clean TiN(100) surface, tricarbonyl(trimethylenemethane)ruthenium adsorbed on a full inhibitor layer of isopropanol (bound by iPrOH → C3H7O* + ½ H2; 5.0 per nm²), 1.78 nm² surface unit cell / r2SCAN+rVV10 (remark: not checked against measurements) / molecular ΔE_ads (negative for binding) -0.47 eV
bare (110) face of molybdenum, MoO2Cl2 adsorbed on a full inhibitor layer of CF3C2H4SH (bound by CF3C2H4SH → C3H4SF3* + ½ H2; 5.9 per nm²), 1.54 nm² surface unit cell / optB88-vdW//r2SCAN+rVV10 (remark: not checked against measurements; it binds more strongly between the inhibitors; its electronic state is in doubt) / molecular ΔE_ads (negative for binding) -0.39 eV
amorphous SiO2 with 4.1 OH per nm², MoCl5 adsorbed on a full inhibitor layer of (dimethylamino)dimethyl(octyl)silane (bound by SiMe2(nOct)(NMe2) + H* → SiC10H23* + C2H7N; 2.8 per nm²), less one molecule per cell,, 1.45 nm² cell / r2SCAN+rVV10 (remark: not checked against measurements; a better pose may have been missed; one patch of a glass that a learned potential made; the reference layer relaxed to a lower form; the slab has a lower form) / molecular ΔE_ads (negative for binding) -0.67 eV
bare Cu(111), Si(NCO)4 adsorbed on a full inhibitor layer of butanethiol (bound by BuSH → C4H9S* + ½ H2; 6.1 per nm²), 1.48 nm² cell / optB88-vdW//r2SCAN+rVV10 (remark: not checked against measurements) / molecular ΔE_ads (negative for binding) -0.56 eV
amorphous Al₂O₃ with 7.2 OH per 100 Å² of surface, H2 adsorbed on a full inhibitor layer of (dimethylamino)dimethyl(octyl)silane (bound by SiMe2(nOct)(NMe2) + H* → SiC10H23* + C2H7N; 2.7 per nm²), 1.11 nm² surface unit cell / optB88-vdW//r2SCAN+rVV10 (remark: r2SCAN+rVV10 missed its lab check on layers' densities and losses; includes a surface proton's move; one patch of a glass that a learned potential made; the slab has a lower form) / molecular ΔE_ads (negative for binding) -0.17 eV
amorphous HfO₂ at 6.7 OH per nm² with surface O-MoOF₃* formed via O-H* + MoOF₄ → O-MoOF₃* + HF, H2 adsorbed, 1.19 nm² surface unit cell / rev-vdW-DF2//r2SCAN+rVV10 (remark: not checked against measurements; one patch of a glass that a learned potential made; the precursor's own reaction is doubtful) / molecular ΔE_ads (negative for binding) -0.08 eV
amorphous MoO3 with 4.1 OH per nm² (a model of molybdenum's native oxide), bis(ethylcyclopentadienyl)ruthenium adsorbed on a full inhibitor layer of 3-hexyne (bound by hexyne + H* → C6H11*; 2.7 per nm²), less one molecule per cell,, 1.46 nm² cell / optB88-vdW//r2SCAN+rVV10 (remark: not checked against measurements; one patch of a glass that a learned potential made) / molecular ΔE_ads (negative for binding) -1.10 eV
hydroxylated wz-ZnO(0001) slab with a bridging OH surface density of 5.6 nm⁻², (cyclopentadienyl)tris(dimethylamido)hafnium adsorbed, 1.08 nm² surface unit cell / HSE06-D3(BJ)//r2SCAN+rVV10 (remark: not checked against measurements; a lower, reacted state exists; includes a rearrangement of the surface; the adsorbed molecule has a nearly broken bond; the polar slab has an unscreened field) / molecular ΔE_ads (negative for binding) -2.36 eV
monoclinic ZrO₂(1̄11), hydroxylated (4.5 bridging OH per nm²), bis(acetylacetonato)dicarbonylruthenium adsorbed, 1.33 nm² surface unit cell / optB88-vdW//r2SCAN+rVV10 (remark: not checked against measurements; crowded by its periodic images; includes a rearrangement of the surface; the adsorbed molecule has a nearly broken bond) / molecular ΔE_ads (negative for binding) -2.10 eV
bare (0001) face of ruthenium, tricarbonyl(trimethylenemethane)ruthenium adsorbed on a full inhibitor layer of 1,2-ethanedithiol (bound by ethanedithiol → C2H5S2* + ½ H2; 3.2 per nm²), less one molecule per cell,, 1.57 nm² surface unit cell / rev-vdW-DF2//r2SCAN+rVV10 (remark: not checked against measurements; the inhibitors move aside, over an unknown barrier) / molecular ΔE_ads (negative for binding) -2.53 eV
bare (110) face of tungsten, HfCl4 adsorbed on a full inhibitor layer of 1,2-ethanedithiol (bound by ethanedithiol → C2H5S2* + ½ H2; 3.4 per nm²), less one molecule per cell,, 1.48 nm² surface unit cell / rev-vdW-DF2//r2SCAN+rVV10 (remark: not checked against measurements) / molecular ΔE_ads (negative for binding) -2.33 eV
(2×1)-reconstructed Si(100) with each dimer capped by one OH and one H (OH groups all on the same side of the row), methoxo(methyl)bis(methylcyclopentadienyl)hafnium adsorbed, 1.18 nm² surface unit cell / HSE06-D3(BJ)//r2SCAN+rVV10 (remark: not checked against measurements) / molecular ΔE_ads (negative for binding) -1.11 eV